First-principles data

* bare Mo(110) surface, surface Mo atom (bonded to 10 Mo, and to O of the adsorbate; 0.1 Å above the adsorbate-free surface's top heavy atom) beside intact adsorbed COS, at a coverage of 0.89/nm²: r2SCAN on r2SCAN+rVV10 geometries (remark: partly dissociated, with a bond stretched by over 18%; at best metastable, as a reacted form is lower) Bader charge on Mo in the ground state 0.30 e, net Bader charge of the core-ionized molybdenum atom, core-hole charge included -0.13 e
* HfO2 in Pca21, F on O's site next to La on Hf's site, charge -1, spin 1/2, on the O site with 3 Hf at a mean 2.10 Å, about C1 symmetry, nucleus: La with 7 O at 2.20 to 2.77 Å and 1 F at 2.47 Å, part of the defect, 3.82 Å from the atom with the most spin: r2SCAN on HSE06 geometries (remark: hardly checked against measurements for such a metal; this charge is never the stable one; the electron may be partly the host's own; the isotropic part lacks core polarization) isotropic hyperfine constant a_iso of ¹³⁹La 3.58 MHz, lanthanum-139 axial hyperfine parameter b (with A∥ = a + 2b) 0.86 MHz
* amorphous phase of In-Ga-Zn-O with 3:1:1 cation stoichiometry, In atom (bonded to 6 O; 3.97 Å from the defect) at interstitial H (charge -1; as H on metal; nearest metals Ga at 1.8 Å, In at 1.9 Å, Zn at 3.0 Å, In at 3.4 Å and In at 3.4 Å): HSE06 on r2SCAN geometries (remark: such values missed their lab check, which had only other elements; a learned potential made the glass; usually not the lowest form at this charge) C_Q(¹¹⁵In) 124 MHz
* GaN in P63mc, interstitial Na at the threading edge (a-type) dislocation, Burgers vector 1/3⟨11-20⟩, line along [0001], glide plane (1-100), core structure: 8 ring, one defect per 10.4 Å of line: r2SCAN shortest interatomic distance to Na at the core in charge state +1 2.22 angstrom, Löwdin Q(Na), core site, charge state +1 0.81 e, distance r from the core center, most stable site, charge state +1 1.4 angstrom, Voronoi excess volume, before segregation, of its most favourable core site at charge +1 11.1 %
* aluminum nitride (AlN), Hf–Y complex (Hf_Al–Y_Al), charge -1, spin 1, about Cs symmetry, nucleus: N with 3 Al at 1.86 to 1.88 Å, 1 Hf at 2.12 Å and 1 Y at 2.97 Å, 2.12 Å from the atom with the most spin: HSE06 a_iso(¹⁴N) 4.27 MHz, ¹⁴N anisotropic hyperfine constant b (A∥ = a + 2b) -0.88 MHz, ¹⁴N NQCC -0.94 MHz, asymmetry parameter η 0.19, Voronoi spin population of the atom 0.102 electrons, Ns↑ − Ns↓ in the atom's PAW sphere 0.003 electrons
* tantalum carbide (TaC) in Fm-3m, vacancy-mediated Ir diffusion, replacing tantalum, with a tantalum-site vacancy as its partner: PBEsol on r2SCAN geometries (remark: not checked against measurements; activation energies built on it missed their lab check) migration barrier in all three dimensions 4.89 eV, highest saddle-point energy for solute jumps, relative to the most stable solute–vacancy pair 2.50 eV
* the aqueous oxidation of the Si-H bond of SiF3-H by H2O2 with F⁻, 3 further explicit waters, etchant at 1 mol/L, its parts already together, multistep oxidation: DLPNO-CCSD(T)/CBS//B3LYP-D4 plus ωB97M-V/SMD solvation (remark: this method missed its lab check; no saddle was found, so a constrained structure stands in for it) Gibbs free energy change at 25 °C from the separated reactants to transition state 1 (Si-O bond-forming step) 27.3 kJ mol⁻¹
* interstitial H near the interface of SiO2 on Si0.5Ge0.5(001) strained to Si, 0.6 Å into the amorphous SiO2 from interface 1, bonded to 1 Si at charge +1, bonded to 1 Si at charge -1, Fermi level at the VBM of Si0.5Ge0.5, against H2 molecules: HSE06 (remark: one site in one model; includes a wider rearrangement of the stack; its rebonding leaves an atom further out short of a bond; not checked against measurements) formation energy, charge state 0 0.39 eV, formation energy, charge state -1 1.09 eV
* reaction Hf(MeCp)2(NH2)* → Hf(MeCp)2* + NH2* on Hf/N-terminated HfN(100): rev-vdW-DF2 (remark: this method puts whole depositions too far uphill) reaction energy relative to isolated adsorbed species, without coadsorbate interactions 0.46 eV
* clean (0001) surface of hexagonal La2O3, C atom (bonded to 3 H and C) of intact adsorbed acetic acid, at a coverage of 0.83/nm²: PBEsol ΔSCF on r2SCAN+rVV10 geometries (remark: its lab check passed, but had no case like this; at best metastable, as a reacted form is lower; a little less sure, as it converged slowly) BE(C 1s) relative to E_vac of the surface prior to adsorption (single-line experimental calibration) 289.31 eV
* V_N–2H complex near the interface of Si3N4 on the polar GaN faces, 6.0 Å from the Si3N4/N-face GaN(000-1) interface (interface 2), on the GaN side: HSE06 (remark: one site in one model; its depth differs with its charge; not checked against measurements) Eb relative to 2 free H atoms (positive if bound), at fixed charge q = +3 7.06 eV, Eb relative to 2 free H atoms (positive if bound), at fixed charge q = +2 5.08 eV, energy released on binding 2 free H atoms, EF = E_VBM of GaN 7.06 eV, binding energy relative to 2 free H atoms (positive if bound), Fermi level at mid-gap of GaN 4.49 eV
* Al monomer on Nb(110): r2SCAN+rVV10 (remark: this method missed its lab check on metal adatoms) Ead, free-atom reference (negative for exothermic adsorption) -3.697 eV
* Hf(NMe2)4 adsorbed on fluorinated bixbyite In2O3(111), with 10.1 F per nm², molecularly adsorbed at 0.56 per nm²: RPBE-D3//r2SCAN+rVV10 (remark: not checked against measurements; the gap nearly closes, so it's sensitive to the cell and method; one of several forms of this termination; a bond of the surface opens) adsorption energy, defined as E(adsorbate/surface) − E(surface) − E(free adsorbate) -2.56 eV
* a-In-Zn-O (cation ratio In:Zn = 1:5), O atom (bonded to 2 In and 2 Zn; 2.85 Å from the defect) at an O vacancy (charge 0; the missing O was bonded to 4 Zn; nearest metals Zn at 1.6 Å, Zn at 1.7 Å, Zn at 1.8 Å, Zn at 2.5 Å and In at 3.0 Å): LAK on r2SCAN geometries (remark: such values missed their lab check; a learned potential made the glass; it may ionize in a larger cell) C_Q(¹⁷O) 2.55 MHz
* interstitial Ti in amorphous Mo2C, inserted into the largest voids, then relaxed, average over sites: r2SCAN (remark: this method missed its lab check; a learned potential made the glass; single hops understate the barrier to diffusion) lowest single-hop migration barrier 1.96 eV, E_sol(TS) of the lowest-barrier hop, ref. bulk Ti 1.85 eV
* interstitial hydrogen in amorphous indium titanium oxide (In:Ti = 5:1), -1 charge state, OH with O bonded to Ti (2.23 Å) and In×2 (2.28/2.34 Å), d(H···O) = 1.76 Å to the next O: r2SCAN (remark: a learned potential made the glass; this method's wavenumbers just missed their lab check) O-H stretching mode frequency (harmonic) 3378 cm⁻¹, O–H bond length 0.981 angstrom, Bader charge of H 0.60 e
* reaction Ru(CH3)Cp(CO)2* → Ru(CH3)Cp(CO)* + CO* on Ru(0001) precovered with 10.1 H per nm², supercell area of 1.59 nm²: RPBE//rev-vdW-DF2 (remark: the search may have missed a lower arrangement of the layer) ETS − EIS, with the adsorbed reactant as initial state 0.12 eV, apparent activation barrier, referenced to the gas-phase reactant 0.08 eV, change in transition-state energy from the clean surface, with both energies relative to the gas 0.51 eV
* gallium arsenide (GaAs), Os atom occupying a Ga lattice site, net spin moment: 0 μB for charge +1, 1 μB for charge 0: HSE06 configuration coordinate displacement ΔQ for the +1/0 transition 2.60 amu^½ Å, largest single-atom relaxation between charge states +1 and 0 0.13 angstrom
* rocksalt-structured Zn0.67Mg0.33O with substitutional Sn (4.17% of cation sites) and charge-compensating cation vacancies (4.17% of cation sites), zero stress, one Zn28Mg16Sn2O48 special quasirandom structure (SQS): HSE06 on r2SCAN+rVV10 geometries (remark: this method missed its lab check) theoretical bandgap energy (counting any defect levels) 3.5 eV
* tetragonal germanium dioxide, As–N complex (As_Ge–N_O), charge +1, spin 1/2, about Cs symmetry, nucleus: O with 1 As at 1.86 Å and 2 Ge at 1.93 Å, 2.63 Å from the atom with the most spin, mean of 2 alike: r2SCAN on HSE06 geometries (remark: in a test radical the isotropic part was over 25% off the all-electron value) ¹⁷O A_iso -7.49 MHz, anisotropic ¹⁷O hyperfine coupling constant b (A∥ = a + 2b) -5.19 MHz
* stibnite (antimony trisulfide), Cu interstitial: HSE06 (remark: a lower state may be missing; less sure for a partly filled d or f shell; this method missed its lab check) transition level ε(+1/−1) measured from the VBM 1.42 eV, transition level ε(+1/−1) measured down from the CBM 0.42 eV
* interstitial O in amorphous In-Ga-Zn oxide (In:Ga:Zn = 1:2:1), at a site where it rests at charge 0 as a peroxide ion, with O bonded to In at 2.11 Å, In at 2.21 Å, and O bonded to Zn at 2.03 Å, Zn at 2.21 Å, In at 2.25 Å: HSE06 (remark: a learned potential made the glass; not checked against measurements, and a related check on crystals missed; a single hole may be bound too weakly; one site in one model) transition level ε(0/−1) measured down from the CBM 0.12 eV, transition level ε(−1/−2) measured down from the CBM 1.43 eV, transition level ε(0/−1) measured from the VBM 2.65 eV, transition level ε(−1/−2) measured from the VBM 1.34 eV
* initially bare Si(111), with adatoms and rest atoms (2×2), after adsorbing 10.4 F per nm², reaction F(g) → F(surface), 1.53 nm² cell: rev-vdW-DF2//r2SCAN+rVV10 (remark: r2SCAN+rVV10 missed its lab check on metals; a rebuilt layer, which a real surface needn't reach) mean reaction energy between zero coverage and this coverage -5.62 eV
* anatase TiO2 in I41/amd, Cr on Ti's site, net spin 2 μB at charge 0 and 3 μB at charge -1: DD-r2SCAN (remark: such values missed their lab check) emission linewidth at 0 K for electron capture by the 0 charge state 0.64 eV